Task: estimate the r²SCAN result for the recoil ejection of O from the surface of hydroxylated (001) surface of monoclinic HfO2 with 7.6 bridging OH per nm² (kick along the outward normal to the O atom, which has 3 O-Hf bonds to the surface and lies 2.22 Å below the highest atom, 1.06 nm² cell at 0 K).
Answer: pre-kick mean O-Hf bond length to the surface 2.10 Å, pre-kick Bader charge of the kicked O -1.31 e and average QTAIM charge of the Hf atoms directly bonded to it before the impulse 2.62 e